crystal, space group, system, theory, Seebeck coefficient without doping at 300 K [μV/K]
Hg3Te2S, Imm2, temperature: 300, a constant relaxation time in r²SCAN with spin-orbit coupling, -39